Compound, Symmetry, Case, Functional, Result
tetragonal BiVY2O8, I-4m2, -, PET-OMAD-S (machine-learned potential), lowest Γ-point phonon frequency excluding acoustic modes (imaginary reported as negative) 44.14 1/cm
trigonal Pt5S3Se5Te2, P3m1, at 6 GPa, BEEF-vdW, atomic volume 19.8 Å^3/atom